- Ti2FeIr2CoAl2 [No. 115]: MACE-MPA-0 (machine-learned potential) frequency of the lowest Γ-point optical mode (negative values denote imaginary frequencies) 110.5 cm^-1
- NbNiSi3 [Cmmm]: PBEsol frequency of the lowest Γ-point optical mode (negative values denote imaginary frequencies) -48.40 cm^-1
- NaAg3HfTe4 [No. 215]: r²SCAN frequency of the lowest Γ-point optical mode (negative values denote imaginary frequencies) 31.94 cm^-1
- HfTi5Sn4 [No. 83]: PET-OMat-S (machine-learned potential) frequency of the lowest Γ-point optical mode (negative values denote imaginary frequencies) 74.43 cm^-1